At the LAK ΔSCF on r²SCAN geometries level, a Ga atom (with a share of the trapped electrons; neighbours O at 1.89, 1.92 and 1.98 Å; nearest metal Ga at 2.50 Å; 4.75 Å from the defect) at interstitial H (charge -1; as a hydroxyl; nearest metals Ga at 2.4 Å, Ga at 2.4 Å, Ga at 2.9 Å, Ga at 3.3 Å and Ga at 3.4 Å) in a-Ga2O3 (remark: not checked against measurements; a learned potential made the glass; metals trap two of the electrons; includes a lasting rearrangement of the glass; without the cell's charged background, about 0.2 eV higher per unit of positive charge) shows a gallium 2p core-level binding energy minus its mean value in the film without defects of -0.60 eV.